crystal, space group, theory, result
orthorhombic GaCuTi4, "Cmmm, no. 65", r2SCAN, interband ε2 (3 eV) 13; interband ε2 (5 eV) 7.2
triclinic C6H14Cl2FeNO5, "P-1, no. 2", r2SCAN+rVV10, electron density of states mass 25 m_e; effective density of conduction states at 300 K 3.2e+21 per cm³; distance to the next conduction band of its spin 0.06 eV; hole density of states mass 14 m_e; effective density of valence states at 300 K 1.4e+21 per cm³; distance to the next valence band of its spin 0.33 eV
orthorhombic VCdNaO4, "Cmcm, no. 63", r2SCAN, gap slope with pressure 10.8 meV/GPa; calculated gap slope with log volume -0.98 eV; calculated least direct gap slope with log volume -0.98 eV; hydrostatic bulk modulus 90.8 GPa
monoclinic AlZnAu2Cu, "P2_1/m, no. 11", r2SCAN, quadrupole coupling size (Zn) 13.2 MHz; highest NQR line (Zn) 3.89 MHz; field gradient Vzz (Al) -1.37 ×10²¹ V/m²; field gradient's asymmetry (Al) 0.60; quadrupole coupling size (Al) 4.84 MHz; highest NQR line (Al) 1.37 MHz
tetragonal InTi2ScC, "P4/mmm, no. 123", r2SCAN, mean Bader charge (Sc) 1.51 e; mean Bader charge (Ti) 1.28 e; mean Bader charge (In) -1.73 e; mean Bader charge (C) -2.35 e
tetragonal RhMn3V4, "P4/mmm, no. 123", r2SCAN, energy of formation -0.23 eV/atom
C34H42Cl2N2, P-1, r2SCAN+rVV10, bulk modulus 12 GPa
cubic Mg24Ho5, "I-43m, no. 217", r2SCAN, states at the Fermi level 0.61 per eV per atom